Calculated properties

Within DFT-r2SCAN, the (10-11) face of Pd2Y3 (space group #148) is found to have a work function φ of 3.19 eV. Within DFT-r2SCAN, the (1 0 1) face of PtScGe (space group #62) is found to have a work function φ of 3.68 eV. Within DFT-r2SCAN, the (1 1 -1) face of Pt3Ge (space group #12) is found to have a work function φ of 5.24 eV. The (0 0 1) face of AuSc2 (space group #62) was studied in DFT-r2SCAN, where its work function φ equals 3.02 eV. Within r2SCAN+rVV10, the (1 1 1) face of Hf8ON2 (space group #12) is found to have a work function φ of 3.42 eV. Within DFT-r2SCAN, the (331) surface of LiWRu2 (space group Fm-3m) is found to have a work function φ of 3.97 eV. Within DFT-PBEsol, the (11-20) surface of DyPt2In (space group P63/mmc) is found to have a work function φ of 4.07 eV. The (2 1 1) face of L12 Ir3Hf was studied in DFT-r2SCAN, where its work function φ equals 4.55 eV.